DFT results

1. OH-terminated α-cristobalite SiO2(101) bearing 4.9 single Si–OH groups per square nanometer, surface O atom (bonded to H, and to C of the adsorbate; accepting an H bond from O, donating an H bond to O; 0.8 Å above the adsorbate-free surface's top heavy atom) beside reacted C2F4 (turned into C2HF4O (with OH from the slab, on Si)), adsorbate coverage of 0.61 per nm²: HSE06 ΔSCF on r2SCAN+rVV10 geometries (remark: its lab check passed, but had no case like this; other products may be lower) core-level O 1s binding energy (from the vacuum level of the adsorbate-free surface, calibrated to one measured line) 539.38 eV, core-level O 1s binding-energy shift (relative to the substrate's own line) 1.43 eV
2. bare α-Al2O3(0001), surface O atom (bonded to 5 Al; 2.1 Å below the adsorbate-free surface's top heavy atom; one of 3 alike) beside reacted SiCl4 (split into Cl3Si (on Al and O) and Cl (on Al)), coverage 0.73 per nm²: r2SCAN ΔSCF on r2SCAN+rVV10 geometries (remark: its lab check passed, but had no case like this; other products may be lower) core-level O 1s binding energy (from the vacuum level of the adsorbate-free surface, calibrated to one measured line) 535.94 eV, core-level O 1s binding-energy shift (relative to the substrate's own line) 0.60 eV, initial-state part of the O 1s shift (relative to the substrate's own line) 0.66 eV, final-state (screening) part of the O 1s shift (relative to the substrate's own line) -0.06 eV
3. O(2×2)/Ru(0001) surface with hcp-site O at 1/4 ML coverage, O atom (bonded to C, and to Ru of the surface) of intact adsorbed HCOOH, adsorbate coverage of 0.99 per nm²: PBEsol ΔSCF on r2SCAN+rVV10 geometries core-level O 1s binding energy (from the Fermi level, calibrated to one measured line) 532.23 eV
4. bare, unpassivated (-111) surface of the monoclinic polymorph of ZrO2, surface O atom (bonded to 3 Zr; 2.5 Å below the surface's top heavy atom; one of 3 alike): PBEsol ΔSCF on r2SCAN+rVV10 geometries (remark: its lab check passed, but had no case like this) core-level O 1s binding energy (from the vacuum level, calibrated to one measured line) 535.18 eV, core-level O 1s binding-energy shift (relative to the substrate's own line) -0.16 eV
5. clean anatase TiO2(101), O atom (in ClMoO2; bonded to Mo) of the adsorbed product of the step MoO2Cl2 → MoO2Cl* + Cl*, adsorbate coverage of 0.86 per nm²: PBEsol ΔSCF on r2SCAN+rVV10 geometries (remark: its lab check passed, but had no case like this; the product may have lower forms) core-level O 1s binding energy (from the vacuum level of the adsorbate-free surface, calibrated to one measured line) 536.81 eV, core-level O 1s binding-energy shift (relative to the substrate's own line) 1.14 eV
6. amorphous HfO2 with 6.7 OH groups/nm², surface O atom (bonded to Hf, and to Ta of the adsorbate; accepting an H bond from O; 0.1 Å below the adsorbate-free surface's top heavy atom) beside intact adsorbed TaCl5, adsorbate coverage of 0.84 per nm²: PBEsol ΔSCF on r2SCAN+rVV10 geometries (remark: its lab check passed, but had no case like this; one small patch, and a learned potential made the glass; a bond of the surface opens) core-level O 1s binding energy (from the vacuum level of the adsorbate-free surface, calibrated to one measured line) 535.11 eV, core-level O 1s binding-energy shift (relative to the substrate's own line) 0.60 eV
7. pristine RuAl (110) facet, O atom (bonded to C, and to Al and Ru of the surface) of intact adsorbed HCHO, adsorbate coverage of 1.00 per nm²: PBEsol ΔSCF on r2SCAN+rVV10 geometries (remark: its lab check passed, but had no case like this) core-level O 1s binding energy (from the Fermi level, calibrated to one measured line) 531.31 eV
8. SiO2 on Si0.75Ge0.25(110) strained to Si, mean line of the regular O atoms inside the amorphous SiO2 in a stack: r2SCAN ΔSCF on HSE06 geometries (remark: one small model of the interface) core-level O 1s binding energy (from the valence band maximum of Si0.75Ge0.25, calibrated to one measured line) 532.63 eV
9. Ir(111), with a quarter layer of O in fcc hollows (2×2), surface O atom (bonded to Ir, and to C and Al of the adsorbate; 0.9 Å above the adsorbate-free surface's top heavy atom) beside reacted AlEt3 (split into C4H10Al (on Ir and O) and C2H5 (on O)), coverage 0.98 per nm²: PBEsol ΔSCF on r2SCAN+rVV10 geometries (remark: its lab check passed, but had no case like this; other products may be lower) core-level O 1s binding energy (from the Fermi level, calibrated to one measured line) 531.23 eV
10. hydroxyl-terminated wurtzite ZnO(0001) with bridging OH at a surface density of 5.6 nm⁻², surface O atom (bonded to 2 H and Zn; donating an H bond to O, donating an H bond to S; 0.6 Å above the adsorbate-free surface's top heavy atom) beside reacted H2S (split into SH (on Zn) and H (on O)), adsorbate coverage of 0.92 per nm²: PBEsol ΔSCF on r2SCAN+rVV10 geometries (remark: its lab check passed, but had no case like this; the slab has an unscreened polarization field; the slab's own field lowers the top's lines by roughly 0.2 eV against the substrate's; other products may be lower) core-level O 1s binding energy (from the vacuum level of the adsorbate-free surface, calibrated to one measured line) 535.90 eV, core-level O 1s binding-energy shift (relative to the substrate's own line) 2.37 eV
11. amorphous InGaZnO4 with 6.9 OH groups/nm², surface O atom (bonded to Ga and In, and to Zr of the adsorbate; 0.4 Å below the adsorbate-free surface's top heavy atom) beside reacted Zr(NMe2)4 (turned into C8H25N4Zr (with H from the slab, on Ga and O)), adsorbate coverage of 0.86 per nm²: HSE06 ΔSCF on r2SCAN+rVV10 geometries (remark: its lab check passed, but had no case like this; one small patch, and a learned potential made the glass; the surface is metastable, as it has a lower form; other products may be lower) core-level O 1s binding energy (from the vacuum level of the adsorbate-free surface, calibrated to one measured line) 534.51 eV, core-level O 1s binding-energy shift (relative to the substrate's own line) -0.02 eV
12. Pt(111), with a quarter layer of O in fcc hollows (2×2), surface O atom (bonded to 3 Pt; level with the surface's top heavy atom; one of 4 alike): PBEsol ΔSCF on r2SCAN+rVV10 geometries core-level O 1s binding energy (from the Fermi level, calibrated to one measured line) 530.52 eV